According to hybrid DFT (HSE06), a missing Si atom near the interface of SiO₂ on the polar faces of 4H-SiC (in the 4H-SiC, 3.2 Å away from interface 1 with SiO₂, Si face (0001)) (remark: one site in one model; the defect moves or rebonds away from this site; this method missed its lab check) has an ε(+2/+1) − E_VBM, 4H-SiC of 1.16 eV and an ε(+1/-1) − E_VBM, 4H-SiC of 1.87 eV.